DFT results

AlPt2Y3Mg3(10-10) (P-62m, hexagonal) (6.4 Å slab) was studied in DFT-r2SCAN, where its avg. NN distance rNN equals 2.756 angstrom, its film thickness measured between the outermost atomic centers equals 5.034 angstrom and its minimum interatomic distance equals 2.688 angstrom.

Ca2KO6I (R3, rhombohedral) was studied in DFT-r2SCAN, where its lattice constant a equals 5.796 angstrom and its c-axis lattice parameter equals 15.37 angstrom.

In substituting for Pd in CaPd2Zn2 (P4/mbm) (1 in 12) was studied in r2SCAN+SOC, where its D(E) averaged from about 0.4 eV below to about 0.4 eV above EF equals 0.344 states/eV per atom.

Within HISS, MgSr2S3(10-10) (P-3m1, trigonal) (14.0 Å slab) is found to have a calculated minimum direct band gap of 3.029 eV.

V substituting for Ti (6-fold site) in Ti2Ni (Fd-3m) (1 in 16) was studied in DFT-HSE06, where its D(E) averaged from about 0.4 eV below to about 0.4 eV above EF equals 0.598 states/eV per atom.

ZnAgZr4(101) (P4/mmm, tetragonal) (9.4 Å slab) was studied in DFT (LDA) (remark: doubtful: it includes the strain energy of another functional's geometry), where its specific surface energy equals 2.0 J/m^2.

A slab cut parallel to the (0001) plane of ZnMg4Ca2 (with a thickness of about 15 Å, orientation given in the ordered crystal's own axes) was studied in MS0, where its D(E) averaged from about 0.2 eV below to about 0.2 eV above EF equals 0.665 states/eV per atom.

Within DFT-r2SCAN, Sc2IrNiPt2 (C2/m) is found to have a volume of 16 Å^3/atom.